Calculated properties

| compound | system | theory | remark | Al dopant formation energy with α-Al2O3 and H2O as sources and monoclinic HfO2 as sink [eV per Al] | change in vacuum-level discontinuity on dopant incorporation (surface near the dopants minus remote surface) [eV] |
|---|---|---|---|---|---|
| M-phase (P21/c) HfO2 (-111) film with 6 layers of metal ions and vacuum on both sides | bare, doped with 1 Al for Hf and 1 interstitial H per 44 Å² cell, dopants in the second cation layer | PBEsol on r2SCAN+rVV10 geometries | not checked against measurements | 0.819 | 0.15 |